Relaxed structures from a DFT study of SiCl3 adsorbed on Si-terminated Mo3Si(110) precovered with 11.8 N per nm²

They can include metastable forms and reference structures, such as a clean host or a free molecule. Learned potentials proposed many of the starting structures, and made any amorphous part.

A slab (Cl3Mo48N16Si25), relaxed in rev-vdW-DF2 with the first 32 atoms held:
92
Lattice="11.9807 0 0 -3.9936 11.2955 0 0 0 25" pbc="T T F"
Si 5.99 0 6
Si 9.984 1.412 6
Si 1.997 2.824 6
Si 5.99 4.236 6
Si -1.997 5.648 6
Si 1.997 7.06 6
Si 5.99 8.472 6
Si -1.997 9.884 6
Mo 0.499 0.706 6.865
Mo 3.494 0.706 6.865
Mo -0.499 3.53 6.865
Mo 8.486 3.53 6.865
Mo 4.493 6.354 6.865
Mo 7.488 6.354 6.865
Mo 0.499 9.178 6.865
Mo 3.494 9.178 6.865
Mo 7.987 0.706 7.729
Mo 5.99 2.118 7.729
Mo 3.994 3.53 7.729
Mo 1.997 4.942 7.729
Mo 0 6.354 7.729
Mo -1.997 7.766 7.729
Mo 7.987 9.178 7.729
Mo 5.99 10.589 7.729
Mo 1.498 2.118 8.594
Mo 10.483 2.118 8.594
Mo 6.489 4.942 8.594
Mo 9.485 4.942 8.594
Mo 2.496 7.766 8.594
Mo 5.491 7.766 8.594
Mo -1.498 10.589 8.594
Mo 1.498 10.589 8.594
Si 3.985 1.459 9.427
Si 7.966 2.769 9.396
Si 3.906 5.645 9.435
Si 7.992 7.066 9.434
Si 4.049 9.897 9.383
Si 7.963 11.247 9.425
Si 0.009 4.307 9.525
Si 0.004 8.453 9.514
Mo 6.552 0.746 10.326
Mo 5.464 3.47 10.336
Mo 9.482 0.595 10.386
Mo -1.48 6.401 10.364
Mo -2.486 9.092 10.38
Mo 2.527 3.604 10.515
Mo 1.453 6.314 10.538
Mo 6.649 9.146 10.585
Mo 1.961 0.712 10.98
Mo -0.088 2.18 11.024
Mo 7.925 4.879 11.042
Mo 5.958 6.245 11.009
Mo 4.074 7.849 11.007
Mo 2.056 9.231 11.024
Mo 9.774 3.42 11.079
Mo 0.048 10.728 11.052
N 8.244 9.163 12.012
Mo 4.447 2.168 12.1
Mo 3.703 5.235 12.073
Mo 4.408 10.517 12.141
Mo 7.378 2.148 12.174
Mo 8.504 7.24 12.279
Mo 7.649 11.004 12.31
Mo -0.192 4.853 12.41
N -1.531 6.533 12.374
N 5.359 8.756 12.396
Mo -0.351 8.207 12.481
N 0.944 6.505 12.596
N 2.907 3.46 12.847
Si 1.647 2.297 12.906
Si 2.413 7.395 12.957
Si 6.485 4.543 13.134
Si 1.905 10.714 13.071
N 4.387 0.242 13.193
N 1.552 0.553 13.25
Si 10.587 1.865 13.228
N 9.178 2.808 13.244
N 0.036 2.931 13.226
N 8.094 5.331 13.247
N 5.41 5.904 13.166
N 1.571 8.96 13.178
Si -1.147 10.723 13.284
N 7.372 0.235 13.416
Si 6.193 7.524 13.36
N 5.997 2.946 13.466
Si 9.598 4.496 13.561
N 10.632 0.242 13.749
N -1.21 9.122 13.835
Si 6.014 7.958 15.669
Cl 4.138 8.708 16.115
Cl 7.442 9.259 16.361
Cl 6.256 6.152 16.648

A slab (Cl3Mo48N16Si25), relaxed in rev-vdW-DF2 with the first 32 atoms held:
92
Lattice="11.9807 0 0 -3.9936 11.2955 0 0 0 25" pbc="T T F"
Si 5.99 0 6
Si 9.984 1.412 6
Si 1.997 2.824 6
Si 5.99 4.236 6
Si -1.997 5.648 6
Si 1.997 7.06 6
Si 5.99 8.472 6
Si -1.997 9.884 6
Mo 0.499 0.706 6.865
Mo 3.494 0.706 6.865
Mo -0.499 3.53 6.865
Mo 8.486 3.53 6.865
Mo 4.493 6.354 6.865
Mo 7.488 6.354 6.865
Mo 0.499 9.178 6.865
Mo 3.494 9.178 6.865
Mo 7.987 0.706 7.729
Mo 5.99 2.118 7.729
Mo 3.994 3.53 7.729
Mo 1.997 4.942 7.729
Mo 0 6.354 7.729
Mo -1.997 7.766 7.729
Mo 7.987 9.178 7.729
Mo 5.99 10.589 7.729
Mo 1.498 2.118 8.594
Mo 10.483 2.118 8.594
Mo 6.489 4.942 8.594
Mo 9.485 4.942 8.594
Mo 2.496 7.766 8.594
Mo 5.491 7.766 8.594
Mo -1.498 10.589 8.594
Mo 1.498 10.589 8.594
Si 3.985 1.459 9.427
Si 7.966 2.769 9.396
Si 3.906 5.645 9.435
Si 7.992 7.066 9.434
Si 4.049 9.897 9.382
Si 7.963 11.248 9.425
Si 0.009 4.307 9.525
Si 0.004 8.453 9.514
Mo 6.551 0.746 10.326
Mo 5.464 3.47 10.336
Mo 9.482 0.596 10.386
Mo -1.48 6.401 10.365
Mo -2.486 9.092 10.38
Mo 2.527 3.604 10.516
Mo 1.453 6.314 10.538
Mo 6.649 9.147 10.584
Mo 1.961 0.713 10.98
Mo -0.088 2.18 11.025
Mo 7.925 4.879 11.042
Mo 5.957 6.245 11.009
Mo 4.073 7.848 11.007
Mo 2.056 9.231 11.024
Mo 9.774 3.42 11.08
Mo 0.048 10.728 11.052
N 8.244 9.163 12.012
Mo 4.447 2.168 12.1
Mo 3.703 5.236 12.073
Mo 4.408 10.518 12.141
Mo 7.377 2.149 12.174
Mo 8.504 7.24 12.279
Mo 7.649 11.004 12.31
Mo -0.192 4.853 12.411
N -1.531 6.533 12.374
N 5.359 8.756 12.394
Mo -0.352 8.207 12.481
N 0.944 6.505 12.596
N 2.906 3.46 12.847
Si 1.647 2.297 12.906
Si 2.413 7.395 12.958
Si 6.484 4.544 13.134
Si 1.904 10.714 13.07
N 4.387 0.243 13.193
N 1.551 0.553 13.25
Si 10.587 1.865 13.228
N 9.177 2.808 13.244
N 0.036 2.931 13.226
N 8.094 5.331 13.248
N 5.409 5.905 13.167
N 1.571 8.961 13.178
Si -1.148 10.723 13.284
N 7.371 0.236 13.415
Si 6.192 7.524 13.359
N 5.996 2.946 13.466
Si 9.598 4.496 13.561
N 10.631 0.242 13.75
N -1.21 9.122 13.835
Si 6.02 7.98 15.666
Cl 4.175 8.808 16.103
Cl 7.499 9.233 16.34
Cl 6.193 6.179 16.666

A slab (Cl3Mo48N16Si25), relaxed in rev-vdW-DF2 with the first 32 atoms held:
92
Lattice="11.9807 0 0 -3.9936 11.2955 0 0 0 25" pbc="T T F"
Si 5.99 0 6
Si 9.984 1.412 6
Si 1.997 2.824 6
Si 5.99 4.236 6
Si -1.997 5.648 6
Si 1.997 7.06 6
Si 5.99 8.472 6
Si -1.997 9.884 6
Mo 0.499 0.706 6.865
Mo 3.494 0.706 6.865
Mo -0.499 3.53 6.865
Mo 8.486 3.53 6.865
Mo 4.493 6.354 6.865
Mo 7.488 6.354 6.865
Mo 0.499 9.178 6.865
Mo 3.494 9.178 6.865
Mo 7.987 0.706 7.729
Mo 5.99 2.118 7.729
Mo 3.994 3.53 7.729
Mo 1.997 4.942 7.729
Mo 0 6.354 7.729
Mo -1.997 7.766 7.729
Mo 7.987 9.178 7.729
Mo 5.99 10.589 7.729
Mo 1.498 2.118 8.594
Mo 10.483 2.118 8.594
Mo 6.489 4.942 8.594
Mo 9.485 4.942 8.594
Mo 2.496 7.766 8.594
Mo 5.491 7.766 8.594
Mo -1.498 10.589 8.594
Mo 1.498 10.589 8.594
Si 4.005 1.447 9.419
Si 7.987 2.772 9.405
Si 3.921 5.646 9.439
Si 7.992 7.077 9.434
Si 4.038 9.9 9.39
Si 7.96 11.26 9.429
Si -0.012 4.311 9.489
Si -0.016 8.46 9.492
Mo 6.563 0.747 10.316
Mo 5.498 3.457 10.334
Mo 9.49 0.602 10.403
Mo 2.57 3.545 10.419
Mo -1.475 6.428 10.374
Mo -2.519 9.109 10.399
Mo 1.469 6.263 10.526
Mo 6.604 9.163 10.59
Mo 1.946 0.742 10.993
Mo -0.071 2.228 11.031
Mo 7.928 4.892 11.038
Mo 5.942 6.247 10.989
Mo 4.048 7.853 11.023
Mo 1.989 9.209 11.029
Mo 9.796 3.437 11.114
Mo 0.026 10.752 11.061
N 8.19 9.208 12.02
Mo 4.498 2.158 12.102
Mo 3.579 5.157 12.126
Mo 4.344 10.504 12.128
Mo 7.407 2.128 12.173
Mo 8.429 7.275 12.285
Mo 7.641 11.06 12.349
N -1.581 6.6 12.419
N 5.348 8.795 12.401
Mo -0.268 5.09 12.46
Mo -0.52 8.296 12.488
N 1.653 5.861 12.673
Si 2.398 7.437 12.844
N 2.987 3.36 12.901
Si 1.62 2.349 12.952
Si 6.435 4.509 13.068
N 5.322 5.854 13.095
Si 1.862 10.635 13.103
N 4.39 0.241 13.224
N 0.064 3.06 13.248
N 8.02 5.34 13.233
N 1.435 8.868 13.21
N 1.553 0.609 13.251
Si 10.65 1.957 13.279
N 9.188 2.822 13.261
Si 6.104 7.501 13.339
Si -1.159 10.778 13.312
N 7.335 0.154 13.449
N 6.021 2.905 13.471
Si 9.524 4.52 13.588
N 10.718 0.343 13.822
N -1.316 9.182 13.878
Si 5.667 7.755 15.638
Cl 3.609 7.989 15.896
Cl 6.608 9.33 16.547
Cl 6.22 6.003 16.58

A slab (Cl3Mo48N16Si25), relaxed in rev-vdW-DF2 with the first 32 atoms held:
92
Lattice="11.9807 0 0 -3.9936 11.2955 0 0 0 25" pbc="T T F"
Si 5.99 0 6
Si 9.984 1.412 6
Si 1.997 2.824 6
Si 5.99 4.236 6
Si -1.997 5.648 6
Si 1.997 7.06 6
Si 5.99 8.472 6
Si -1.997 9.884 6
Mo 0.499 0.706 6.865
Mo 3.494 0.706 6.865
Mo -0.499 3.53 6.865
Mo 8.486 3.53 6.865
Mo 4.493 6.354 6.865
Mo 7.488 6.354 6.865
Mo 0.499 9.178 6.865
Mo 3.494 9.178 6.865
Mo 7.987 0.706 7.729
Mo 5.99 2.118 7.729
Mo 3.994 3.53 7.729
Mo 1.997 4.942 7.729
Mo 0 6.354 7.729
Mo -1.997 7.766 7.729
Mo 7.987 9.178 7.729
Mo 5.99 10.589 7.729
Mo 1.498 2.118 8.594
Mo 10.483 2.118 8.594
Mo 6.489 4.942 8.594
Mo 9.485 4.942 8.594
Mo 2.496 7.766 8.594
Mo 5.491 7.766 8.594
Mo -1.498 10.589 8.594
Mo 1.498 10.589 8.594
Si 4.005 1.447 9.419
Si 7.987 2.772 9.405
Si 3.921 5.646 9.439
Si 7.991 7.077 9.434
Si 4.038 9.899 9.39
Si 7.96 11.26 9.429
Si -0.012 4.311 9.489
Si -0.017 8.46 9.492
Mo 6.563 0.747 10.316
Mo 5.499 3.457 10.334
Mo 9.49 0.602 10.403
Mo 2.57 3.545 10.418
Mo -1.475 6.428 10.374
Mo -2.519 9.109 10.399
Mo 1.468 6.263 10.527
Mo 6.603 9.163 10.59
Mo 1.947 0.742 10.993
Mo -0.071 2.228 11.031
Mo 7.928 4.892 11.037
Mo 5.942 6.247 10.989
Mo 4.048 7.853 11.023
Mo 1.989 9.209 11.028
Mo 9.796 3.437 11.113
Mo 0.026 10.751 11.061
N 8.189 9.208 12.02
Mo 4.498 2.158 12.102
Mo 3.578 5.157 12.125
Mo 4.344 10.504 12.127
Mo 7.407 2.128 12.172
Mo 8.428 7.275 12.286
Mo 7.641 11.06 12.349
N -1.581 6.6 12.419
N 5.349 8.795 12.401
Mo -0.268 5.091 12.46
Mo -0.52 8.295 12.488
N 1.654 5.862 12.674
Si 2.398 7.438 12.845
N 2.987 3.36 12.902
Si 1.62 2.349 12.952
Si 6.435 4.509 13.068
N 5.322 5.854 13.095
Si 1.862 10.635 13.103
N 4.39 0.241 13.224
N 0.064 3.06 13.248
N 8.02 5.34 13.233
N 1.434 8.867 13.209
N 1.554 0.609 13.251
Si 10.65 1.958 13.278
N 9.188 2.822 13.261
Si 6.103 7.501 13.339
Si -1.159 10.778 13.313
N 7.335 0.153 13.45
N 6.022 2.905 13.47
Si 9.524 4.52 13.588
N 10.719 0.344 13.822
N -1.316 9.182 13.879
Si 5.651 7.75 15.636
Cl 3.586 7.951 15.877
Cl 6.222 6.006 16.583
Cl 6.557 9.34 16.552

A slab (Cl3Mo48N16Si25), relaxed in rev-vdW-DF2 with the first 32 atoms held:
92
Lattice="11.9807 0 0 -3.9936 11.2955 0 0 0 25" pbc="T T F"
Si 5.99 0 6
Si 9.984 1.412 6
Si 1.997 2.824 6
Si 5.99 4.236 6
Si -1.997 5.648 6
Si 1.997 7.06 6
Si 5.99 8.472 6
Si -1.997 9.884 6
Mo 0.499 0.706 6.865
Mo 3.494 0.706 6.865
Mo -0.499 3.53 6.865
Mo 8.486 3.53 6.865
Mo 4.493 6.354 6.865
Mo 7.488 6.354 6.865
Mo 0.499 9.178 6.865
Mo 3.494 9.178 6.865
Mo 7.987 0.706 7.729
Mo 5.99 2.118 7.729
Mo 3.994 3.53 7.729
Mo 1.997 4.942 7.729
Mo 0 6.354 7.729
Mo -1.997 7.766 7.729
Mo 7.987 9.178 7.729
Mo 5.99 10.589 7.729
Mo 1.498 2.118 8.594
Mo 10.483 2.118 8.594
Mo 6.489 4.942 8.594
Mo 9.485 4.942 8.594
Mo 2.496 7.766 8.594
Mo 5.491 7.766 8.594
Mo -1.498 10.589 8.594
Mo 1.498 10.589 8.594
Si 4.004 1.464 9.427
Si 7.96 2.768 9.405
Si 7.986 7.05 9.409
Si 4.045 9.883 9.412
Si -3.986 11.284 9.391
Si -0.015 4.3 9.49
Si 3.919 5.662 9.514
Si -0.018 8.443 9.485
Mo 9.489 0.605 10.325
Mo 6.564 0.707 10.323
Mo 5.484 3.481 10.336
Mo 2.541 3.559 10.439
Mo -1.519 6.418 10.404
Mo -2.509 9.068 10.38
Mo 6.605 9.208 10.428
Mo 1.411 6.282 10.572
Mo 1.929 0.721 10.992
Mo -0.085 2.209 11.029
Mo 7.945 4.887 11.03
Mo 1.996 9.227 11.014
Mo 0.007 10.751 11.039
Mo 9.775 3.408 11.116
Mo 5.965 6.298 11.067
Mo 4.067 7.917 11.096
N 8.162 9.098 11.941
Mo 4.502 2.147 12.101
Mo 7.522 10.923 12.124
Mo 7.417 1.971 12.22
Mo 4.654 10.666 12.192
Mo 3.548 5.151 12.299
Mo 8.441 7.202 12.31
Mo -0.297 5.028 12.444
Mo -0.518 8.325 12.448
N -1.58 6.586 12.46
N 1.64 5.725 12.767
N 2.944 3.303 12.869
Si 2.033 7.421 12.853
Si 1.577 2.279 12.975
Si 6.515 4.319 13.027
Si 1.939 10.743 13.034
N 5.363 5.55 13.147
N 3.69 7.255 13.128
N 4.397 0.252 13.173
Si 10.563 1.817 13.207
N 9.166 2.787 13.249
N -0.003 2.938 13.242
N 8.024 5.277 13.22
N 1.445 8.997 13.167
N 1.52 0.553 13.273
Si 5.42 7.302 13.301
Si -1.141 10.783 13.338
N 10.288 0.147 13.511
N 7.364 0.224 13.52
N 6.009 2.771 13.507
Si 9.531 4.464 13.601
N -1.215 9.189 13.908
Cl 8.385 7.971 14.917
Si 6.332 7.823 15.381
Cl 5.761 9.528 16.339
Cl 6.119 6.213 16.641

A slab (Mo48N16Si24), relaxed in rev-vdW-DF2 with the first 32 atoms held:
88
Lattice="11.9807 0 0 -3.9936 11.2955 0 0 0 25" pbc="T T F"
Si 5.99 0 6
Si 9.984 1.412 6
Si 1.997 2.824 6
Si 5.99 4.236 6
Si -1.997 5.648 6
Si 1.997 7.06 6
Si 5.99 8.472 6
Si -1.997 9.884 6
Mo 0.499 0.706 6.865
Mo 3.494 0.706 6.865
Mo -0.499 3.53 6.865
Mo 8.486 3.53 6.865
Mo 4.493 6.354 6.865
Mo 7.488 6.354 6.865
Mo 0.499 9.178 6.865
Mo 3.494 9.178 6.865
Mo 7.987 0.706 7.729
Mo 5.99 2.118 7.729
Mo 3.994 3.53 7.729
Mo 1.997 4.942 7.729
Mo 0 6.354 7.729
Mo -1.997 7.766 7.729
Mo 7.987 9.178 7.729
Mo 5.99 10.589 7.729
Mo 1.498 2.118 8.594
Mo 10.483 2.118 8.594
Mo 6.489 4.942 8.594
Mo 9.485 4.942 8.594
Mo 2.496 7.766 8.594
Mo 5.491 7.766 8.594
Mo -1.498 10.589 8.594
Mo 1.498 10.589 8.594
Si 3.985 1.459 9.427
Si 7.964 2.766 9.39
Si 3.912 5.642 9.44
Si 7.984 7.064 9.444
Si 4.048 9.897 9.382
Si 7.958 11.246 9.426
Si 0.007 4.309 9.53
Si 0.004 8.451 9.513
Mo 6.549 0.746 10.324
Mo 5.465 3.468 10.332
Mo 9.478 0.596 10.382
Mo -1.485 6.404 10.365
Mo -2.489 9.087 10.375
Mo 2.53 3.601 10.515
Mo 1.452 6.32 10.538
Mo 6.633 9.145 10.615
Mo 1.96 0.711 10.976
Mo -0.09 2.18 11.028
Mo 7.928 4.869 11.03
Mo 5.952 6.253 11.037
Mo 4.067 7.852 11.003
Mo 2.053 9.233 11.025
Mo 9.772 3.413 11.073
Mo 0.044 10.728 11.051
N 8.262 9.171 12.008
Mo 4.446 2.169 12.1
Mo 3.701 5.243 12.072
Mo 4.401 10.531 12.145
Mo 7.377 2.15 12.169
Mo 8.508 7.239 12.264
Mo 7.636 11.009 12.306
Mo -0.194 4.857 12.404
N -1.541 6.538 12.391
N 5.296 8.761 12.432
Mo -0.349 8.208 12.484
N 0.95 6.503 12.592
N 2.91 3.461 12.844
Si 1.65 2.298 12.902
Si 2.414 7.398 12.964
Si 6.47 4.554 13.115
Si 1.902 10.721 13.067
N 4.386 0.248 13.19
N 1.552 0.554 13.245
Si 10.591 1.87 13.231
N 9.178 2.809 13.237
N 0.04 2.937 13.223
N 8.089 5.325 13.213
N 5.403 5.926 13.197
N 1.578 8.965 13.18
Si 6.216 7.532 13.327
Si -1.146 10.727 13.284
N 7.365 0.243 13.423
N 5.993 2.956 13.46
Si 9.595 4.5 13.546
N 10.634 0.248 13.755
N -1.193 9.128 13.841
